First-principles data

- CuGeP2 (I-42d): SCAN average DOS within approximately ±0.2 eV of the Fermi level 0.489 states/eV per atom
- HfCuSn (P63mc, no. 186): r2SCAN+SOC average DOS within approximately ±0.2 eV of the Fermi level 0.350 states/eV per atom